Calculated properties

CuNaTe2(10-4) surface in P21/c | r²SCAN | specific surface energy 0.24 J/m2
In2SiTe(211) surface in I-42d | r2SCAN+rVV10 | specific surface energy 0.67 J/m2
Nb4Sr3O12(411) surface in Im-3m | r²SCAN | specific surface energy 1.35 J/m2
Ni6CuAl in P4/mmm, (113) surface | r²SCAN | specific surface energy 2.23 J/m2
Zr3Ga in I-4, (110) surface | r²SCAN | specific surface energy 1.64 J/m2
Ir4CrV3(201) surface in Cmmm | r²SCAN | specific surface energy 2.81 J/m2
YNiAl5 in P4/mmm, (001) surface, no spin | r²SCAN | specific surface energy 1.15 J/m2
OsWTa2(331) surface in Fm-3m | r²SCAN | specific surface energy 3.52 J/m2
In2SnTe in I-42d, (102) surface | r²SCAN | specific surface energy 0.42 J/m2
Sr3Si2As4(001) surface in C2/c | r2SCAN+rVV10 | specific surface energy 0.58 J/m2
Ga2TlHo6(111) surface in Immm | r²SCAN | specific surface energy 1.24 J/m2
CuAgSe2(102) surface in P42/ncm | r²SCAN | specific surface energy 0.21 J/m2